First-principles data

DFT-r2SCAN run on a-InGaZnO4 at a low density of 4.75 g/cm³, In atom (neighbours O at 2.11, 2.11, 2.15, 2.16 and 2.24 Å; nearest metal Zn at 2.92 Å; 2.5 Å from the defect) at interstitial H (charge 0; as H on metal; nearest metals In at 2.3 Å, In at 2.5 Å, In at 2.6 Å, Ga at 2.7 Å and In at 2.8 Å) (remark: a learned potential made the glass; the structure isn't a minimum in HSE06; this form is never the stable one in HSE06) finished: s contribution to the local spin moment in the PAW sphere = -0.005 electrons, p-electron spin moment of the atom within its PAW sphere = -0.005 electrons, local d spin magnetization in the PAW sphere = 0.002 electrons